DFT results

compound	space group	system	functional	remark	result
ordered W₀.₂₅Mo₀.₇₅S₂	Imm2	-1% [001] uniaxial strain	GFN1-xTB (tight binding)	doubtful: it relaxed to a cell whose proportions differ from the given one's by over 8%	energy relative to the unstrained cell 0.849 meV/atom; uniaxial stress, positive in tension -1.560 GPa
tellurium-I	-	(0001) plane strained biaxially by +1%	DFT (PBEsol)	-	energy relative to the unstrained cell 0.519 meV/atom; mean in-plane stress, positive in tension 0.401 GPa
GeSiN₂O	P2₁	+1% [010] uniaxial strain	DFT (PBE)	-	energy relative to the unstrained cell 0.946 meV/atom; uniaxial stress, positive in tension 2.584 GPa
magnesium sulphide (MgS)	P6₃mc	(0001) plane strained biaxially by -2%	PBE+D3(BJ)	-	energy relative to the unstrained cell 5.982 meV/atom; mean in-plane stress, positive in tension -2.151 GPa
CaSe₂	I4/mmm	+2% [001] uniaxial strain	PBEsol+D3	-	energy relative to the unstrained cell 1.496 meV/atom; uniaxial stress, positive in tension 0.962 GPa
W₂TeO₉	P4/mmm	(001) plane strained biaxially by -1%	DFT (r2SCAN)	-	energy relative to the unstrained cell 6.351 meV/atom; mean in-plane stress, positive in tension -7.207 GPa
GeSi2O6	C2	-1.5% biaxial strain in the (100) plane	rigid-ion Morse (force field)	-	energy relative to the unstrained cell 1.295 meV/atom; mean in-plane stress, positive in tension -1.056 GPa
Nb₄AlC₃ MAX phase	-	strained +1.2% in shear between [11̄00] and [112̄0]	MACE-MPA-0 (machine-learned potential)	-	energy relative to the unstrained cell 0.741 meV/atom; shear stress 1.511 GPa
SnGeSi4	P3m1	-1.5% uniaxial strain along [1-100]	DFT (LDA)	-	energy relative to the unstrained cell 2.108 meV/atom; uniaxial stress, positive in tension -1.922 GPa
CdTiPAs	R3m	(0001) plane strained biaxially by +2%	DFT (PBEsol)	-	energy relative to the unstrained cell 5.039 meV/atom; mean in-plane stress, positive in tension 1.812 GPa
MoW2O9	Cmmm	+3% uniaxial strain along [001]	DFT (r2SCAN)	-	energy relative to the unstrained cell 22.12 meV/atom; uniaxial stress, positive in tension 15.11 GPa
Sn3GeSi2N8	Pm	+1.6% biaxial strain in the (010) plane, other dimensions held	SevenNet-0 (machine-learned potential)	-	energy relative to the unstrained cell 7.325 meV/atom; mean in-plane stress, positive in tension 5.051 GPa
Ba₂BiTaO₆	Pmm2	(100) plane strained biaxially by +3%	DFT (PBE)	-	energy relative to the unstrained cell 9.350 meV/atom; mean in-plane stress, positive in tension 2.756 GPa
Ti3Al3C5	P63/mmc	-1% biaxial strain in the (0001) plane	PET-OMat-S (machine-learned potential)	-	energy relative to the unstrained cell 3.184 meV/atom; mean in-plane stress, positive in tension -4.807 GPa
Cs2AgSbI6	P4/mmm	-2.25% uniaxial strain along [110]	MACE-MPA-0 (machine-learned potential)	-	energy relative to the unstrained cell 1.358 meV/atom; uniaxial stress, positive in tension -0.421 GPa
alpha-Ga₄GeO₈	-	(010) plane strained biaxially by -2%	MACE-MPA-0 (machine-learned potential)	-	energy relative to the unstrained cell 7.645 meV/atom; mean in-plane stress, positive in tension -5.530 GPa